crystal; system; theory; remark; result
SiO2 on (001)-oriented Si; "Si atom (bonded to 3 O at 1.60 to 1.62 Å and 1 Cl at 2.03 Å; bonded to the added Cl; 3.2 Å into the amorphous SiO2 from the interface) at a Si dangling bond (backed by three O) with added Cl (charge 0; 2.9 Å into the amorphous SiO2 from the interface) in a stack"; PBEsol ΔSCF on HSE06 geometries; "atoms' shifts narrowly missed their lab check; one small model of the interface; the frozen core made Si's shifts 12% too large in test molecules"; "core-level Si 2p binding-energy shift (relative to the same atom without the defect) 0.79 eV; initial-state part of the Si 2p shift (relative to the same atom without the defect) 0.95 eV; final-state (screening) part of the Si 2p shift (relative to the same atom without the defect) -0.16 eV"
Si; complex of a substitutional Pt impurity and a substitutional S impurity, charge +2, atom: Si with 3 Si at 2.34 to 2.36 Å and 1 S at 2.35 Å, 2.4 Å from the defect; PBEsol ΔSCF on r2SCAN geometries; "such values missed their lab check; one k-point can split like atoms by about 0.3 eV; the frozen core may make Si's shifts 10 to 20% too large; less sure, as charge may have moved towards the hole"; core-level Si 2p binding-energy shift (relative to the perfect crystal) 1.27 eV
SiO2/4H-SiC(11-20) interface; "Si atom (bonded to 4 C at 1.88 to 1.89 Å; 6.9 Å into the 4H-SiC from the interface) in a stack"; PBEsol ΔSCF on HSE06 geometries; "atoms' shifts narrowly missed their lab check; one small model of the interface; the frozen core made Si's shifts 12% too large in test molecules"; "core-level Si 2p binding-energy shift (relative to the mean line inside the 4H-SiC) 0.01 eV; initial-state part of the Si 2p shift (relative to the mean line inside the 4H-SiC) 0.01 eV; final-state (screening) part of the Si 2p shift (relative to the mean line inside the 4H-SiC) 0.00 eV"